Computed values

When N in place of one Ir atom 3.8 Å below the Ir(100) surface (N relaxes off the site) is calculated with rev-vdW-DF2 (remark: this method missed its lab check on pure metals; the real surface reconstructs, unlike this one), the substitutional incorporation energy (N source: gaseous NH₃ minus 3/2 H₂, Ir sink: crystalline Ir) is 4.72 eV. We ran rev-vdW-DF2 on Si in place of one Mo atom 1.1 Å below the Si-terminated tetragonal MoSi2(112) surface (optimized geometry has Si off its nominal site) (remark: this method missed its lab check on pure metals; a host atom moved far off its site) and found that its formation energy of substitutional Si on the Mo site (referenced to the elemental solids) is 3.07 eV and its segregation energy relative to the equivalent site 5.0 Å below the surface (negative if this site is favored) is -0.96 eV. When Rh in place of one Ni atom 0.3 Å below the Ni/Si-terminated NiSi(111) surface (axes b < a < c) is calculated with r2SCAN+rVV10 on rescaled rev-vdW-DF2 geometries (remark: the same calculation in rev-vdW-DF2 missed its lab check on pure metals), the Rh-for-Ni substitutional energy E_subst (reference states: pure solid Rh, pure ferromagnetic solid Ni) is -0.74 eV and the segregation energy relative to the equivalent site 4.0 Å below the surface (negative if this site is favored) is -0.21 eV. When Ti-site Ag in amorphous Ti₄₂Si₈N₅₀ (unweighted average over sites) is calculated with r2SCAN (remark: not checked against measurements; a learned potential made the glass), the substitution energy relative to bulk Ag and bulk Ti is 3.70 eV. When the Ag_Cu defect 2.5 Å below the Cu(110) surface is calculated with RPBE on rescaled rev-vdW-DF2 geometries (remark: the same calculation in rev-vdW-DF2 missed its lab check on pure metals), the formation energy of substitutional Ag on the Cu site (referenced to the elemental solids) is 0.45 eV and the segregation energy relative to the equivalent site 3.7 Å below the surface (negative if this site is favored) is 0.03 eV. We ran rev-vdW-DF2 on substitutional As on one Al site 2.8 Å below the Al-terminated RuAl(100) surface (remark: this method missed its lab check on pure metals) and found that its substitutional incorporation energy (As source: gaseous AsH₃ minus 3/2 H₂, Al sink: crystalline Al) is 0.09 eV and its segregation energy relative to the equivalent site 5.8 Å below the surface (negative if this site is favored) is 0.29 eV. We ran rev-vdW-DF2 on N in place of one Ni atom 1.4 Å below the Al-terminated NiAl(100) surface (N relaxes off the site) (remark: this method missed its lab check on pure metals; the clean slab may be magnetic) and found that its formation energy of substitutional N on the Ni site relative to NH₃(g) − 3/2 H₂(g) and ferromagnetic Ni(s) is -0.20 eV. We ran r2SCAN+rVV10 on rescaled rev-vdW-DF2 geometries on Si in place of one Ti atom 0.6 Å below the Si/Ti-terminated C54-TiSi2(131) surface (axes a < b < c) (remark: the same calculation in rev-vdW-DF2 missed its lab check on pure metals; metastable, as a structure with a displaced host atom lies lower) and found that its formation energy of substitutional Si on the Ti site (referenced to the elemental solids) is 3.07 eV and its segregation energy relative to the equivalent site 4.6 Å below the surface (negative if this site is favored) is -1.12 eV. We ran BEEF-vdW on rescaled rev-vdW-DF2 geometries on the B_Mo defect 2.1 Å below the Mo(110) surface (remark: the same calculation in rev-vdW-DF2 missed its lab check on pure metals) and found that its substitutional incorporation energy (B source: gaseous BH₃ minus 3/2 H₂, Mo sink: crystalline Mo) is 0.88 eV and its segregation energy relative to the equivalent site 4.4 Å below the surface (negative if this site is favored) is -0.15 eV. We ran RPBE on rescaled rev-vdW-DF2 geometries on substitutional Al at the Nb site 1.2 Å below the Si-terminated NbSi₂(101̄2) surface (remark: the same calculation in rev-vdW-DF2 missed its lab check on pure metals) and found that its formation energy of substitutional Al on the Nb site (referenced to the elemental solids) is 1.57 eV and its segregation energy relative to the equivalent site 4.1 Å below the surface (negative if this site is favored) is -1.44 eV. We ran RPBE on rescaled rev-vdW-DF2 geometries on F_Al in CoAl(110) (top surface layer, Al/Co-terminated) (optimized geometry has F off its nominal site) (remark: the same calculation in rev-vdW-DF2 missed its lab check on pure metals) and found that its formation energy of substitutional F on the Al site relative to HF(g) − 1/2 H₂(g) and Al(s) is 1.95 eV and its segregation energy relative to the equivalent site 4.1 Å below the surface (negative if this site is favored) is -3.57 eV. When a substitutional iodine impurity on a host site 4.5 Å below the stepped (211) face of rhodium is calculated with BEEF-vdW on rescaled rev-vdW-DF2 geometries (remark: the same calculation in rev-vdW-DF2 missed its lab check on pure metals), the formation energy of substitutional I on the Rh site relative to HI(g) − 1/2 H₂(g) and Rh(s) is 2.37 eV. When Cu_Ta in ε-TaN(101̄1) (N termination, site depth 3.7 Å) is calculated with RPBE on rescaled rev-vdW-DF2 geometries (remark: the same calculation in rev-vdW-DF2 missed its lab check on pure metals), the formation energy of substitutional Cu on the Ta site (referenced to the elemental solids) is 4.12 eV. When the Ag_Al defect 4.7 Å below the Al(111) surface is calculated with RPBE on rescaled rev-vdW-DF2 geometries (remark: the same calculation in rev-vdW-DF2 missed its lab check on pure metals), the formation energy of substitutional Ag on the Al site (referenced to the elemental solids) is 0.16 eV. When Cl in place of one Si atom 5.1 Å below the Si-terminated PtSi(011) surface (axes b < a < c) is calculated with RPBE on rescaled rev-vdW-DF2 geometries (remark: the same calculation in rev-vdW-DF2 missed its lab check on pure metals), the formation energy of substitutional Cl on the Si site relative to HCl(g) − 1/2 H₂(g) and Si(s) is 3.48 eV. When one Cu dopant at a first-layer Ru lattice site of the Ru(101̄0) slab is calculated with rev-vdW-DF2 (remark: this method missed its lab check on pure metals), the formation energy of substitutional Cu on the Ru site (referenced to the elemental solids) is -0.25 eV and the segregation energy relative to the equivalent site 4.6 Å below the surface (negative if this site is favored) is -1.10 eV. When Rh on Ta's site in amorphous Ta4N (mean over sites) is calculated with PBEsol on r2SCAN geometries (remark: not checked against measurements; a learned potential made the glass), the substitution energy relative to bulk Rh and bulk Ta is -0.02 eV. When a single O_Si defect 4.4 Å beneath the Si-terminated t-WSi₂(112) surface (optimized geometry has O off its nominal site) is calculated with rev-vdW-DF2 (remark: this method missed its lab check on pure metals), the E_sub (O from H₂O(g) − H₂(g), Si to Si(s)) is 3.31 eV. We ran RPBE on rescaled rev-vdW-DF2 geometries on Cl in place of one Co atom 1.9 Å below the Co/Si-terminated CoSi2(110) surface (remark: the same calculation in rev-vdW-DF2 missed its lab check on pure metals; metastable, as the impurity lies over 1 eV lower away from the site) and found that its substitutional defect formation energy E_f (Cl source: gaseous HCl − ½ H₂, Co sink: ferromagnetic solid Co) is 4.17 eV and its segregation energy relative to the equivalent site 3.8 Å below the surface (negative if this site is favored) is -0.08 eV. When Ge_Al in IrAl(110) (top surface layer, Al/Ir-terminated) is calculated with r2SCAN+rVV10 on rescaled rev-vdW-DF2 geometries (remark: the same calculation in rev-vdW-DF2 missed its lab check on pure metals), the formation energy of substitutional Ge on the Al site (referenced to the elemental solids) is 0.67 eV and the segregation energy relative to the equivalent site 4.4 Å below the surface (negative if this site is favored) is -1.57 eV. When platinum incorporated substitutionally at one lattice site 4.0 Å into ferromagnetic cobalt from its (0001) surface is calculated with BEEF-vdW on rescaled rev-vdW-DF2 geometries (remark: the same calculation in rev-vdW-DF2 missed its lab check on pure metals), the Pt-for-Co substitutional energy E_subst (reference states: pure solid Pt, pure ferromagnetic solid Co) is -0.08 eV. When C in place of one Al atom in the top plane of the Al/Sc-terminated Al3Sc(111) surface (C relaxes off the site) is calculated with rev-vdW-DF2 (remark: this method missed its lab check on pure metals; run without spin, though it may be magnetic), the substitutional incorporation energy (C supplied by gaseous CH₄ minus 2 H₂, displaced Al going to crystalline Al) is 2.59 eV and the segregation energy relative to the equivalent site 4.9 Å below the surface (negative if this site is favored) is -0.62 eV. When substitutional Cu on one Al site 2.3 Å below the Al-terminated θ-CuAl₂(001) surface is calculated with BEEF-vdW on rescaled rev-vdW-DF2 geometries (remark: the same calculation in rev-vdW-DF2 missed its lab check on pure metals), the formation energy of substitutional Cu on the Al site (referenced to the elemental solids) is 0.21 eV and the segregation energy relative to the equivalent site 4.7 Å below the surface (negative if this site is favored) is -0.04 eV. When Cl in place of one N atom in the top plane of the TiN(100) surface (optimized geometry has Cl off its nominal site) is calculated with rev-vdW-DF2 (remark: this method missed its lab check on pure metals; run without spin, though it may be magnetic), the substitution energy (Cl taken from gaseous HCl minus ½ H2, N returned to gaseous NH3 minus 3/2 H2) is -0.20 eV and the segregation energy relative to the equivalent site 4.3 Å below the surface (negative if this site is favored) is -4.67 eV.